Computed values

[GGA-PBEsol] ordered AgTa₀.₅Nb₀.₅O₃ in R3, rhombohedral: cell volume per atom = 12.0 Å3/atom